First-principles data

With r²SCAN, we obtain for YAuGa (space group C2/m) a L* value of 76, a CIE 1976 a* coordinate of 2, a color parameter b* of 8 and a metric chroma C*$_{ab}$ of 8.

Calculations on Ba$_{5}$SnGe$_{2}$ (space group I4/mcm) with r²SCAN yield a L* value of 72, a CIE 1976 a* coordinate of -3, a color parameter b* of 7 and a metric chroma C*$_{ab}$ of 7.

Calculations on BaAuAl$_{2}$Sn (space group I4mm) with r²SCAN yield a L* value of 80, a CIE 1976 a* coordinate of 1, a color parameter b* of 1 and a metric chroma C*$_{ab}$ of 2.

With r²SCAN, we obtain for Ca$_{2}$Ir$_{3}$Si$_{5}$ (space group C2/c) a L* value of 72, a CIE 1976 a* coordinate of 3, a color parameter b* of 6 and a metric chroma C*$_{ab}$ of 7.

With r²SCAN+rVV10, we obtain for Y6ZnTe3Se2 (space group C2/m) a L* value of 61, a CIE 1976 a* coordinate of 2, a color parameter b* of 6 and a metric chroma C*$_{ab}$ of 7.

With r²SCAN, we obtain for Ta$_{4}$InSnC$_{2}$ (space group P$\bar{6}$m2) a L* value of 74, a CIE 1976 a* coordinate of 2, a color parameter b* of 2 and a metric chroma C*$_{ab}$ of 3.

With r²SCAN, we obtain for Ba$_{2}$Ru$_{2}$As$_{2}$N (space group C2/m) a L* value of 71, a CIE 1976 a* coordinate of -1, a color parameter b* of 2 and a metric chroma C*$_{ab}$ of 3.

With r²SCAN, we obtain for La6Mg2CoN (space group I4/m) a L* value of 79, a CIE 1976 a* coordinate of -4, a color parameter b* of 7 and a metric chroma C*$_{ab}$ of 8.

Calculations on Hf$_{2}$PtGe$_{2}$ (space group C2/m) with r²SCAN yield a L* value of 76, a CIE 1976 a* coordinate of 0.00, a color parameter b* of -1 and a metric chroma C*$_{ab}$ of 1.

With r²SCAN, we obtain for La2YAl3 (space group Cmmm) a L* value of 82, a CIE 1976 a* coordinate of 4, a color parameter b* of -3 and a metric chroma C*$_{ab}$ of 5.

With r²SCAN, we obtain for YMgIr$_{2}$Ga$_{2}$ (space group P$\bar{3}$m1) a L* value of 79, a CIE 1976 a* coordinate of 1, a color parameter b* of 5 and a metric chroma C*$_{ab}$ of 5.

Calculations on ScMn$_{2}$Ge$_{2}$ (space group I4/mmm) with r²SCAN yield a L* value of 75, a CIE 1976 a* coordinate of -2, a color parameter b* of 1 and a metric chroma C*$_{ab}$ of 2.

Calculations on CaCuAu$_{4}$ (space group C2/m) with r²SCAN yield a L* value of 81, a CIE 1976 a* coordinate of 2, a color parameter b* of 8 and a metric chroma C*$_{ab}$ of 8.

Calculations on Ti5Si3 (space group P63/mcm) with r²SCAN yield a L* value of 79, a CIE 1976 a* coordinate of 1, a color parameter b* of 6 and a metric chroma C*$_{ab}$ of 6.

With r²SCAN, we obtain for Mg$_{2}$AgSn$_{2}$ (space group Cmmm) a L* value of 94, a CIE 1976 a* coordinate of 1, a color parameter b* of 4 and a metric chroma C*$_{ab}$ of 4.

With r²SCAN, we obtain for ThPt$_{2}$B$_{2}$C (space group I4/mmm) a L* value of 69, a CIE 1976 a* coordinate of 4, a color parameter b* of 3 and a metric chroma C*$_{ab}$ of 5.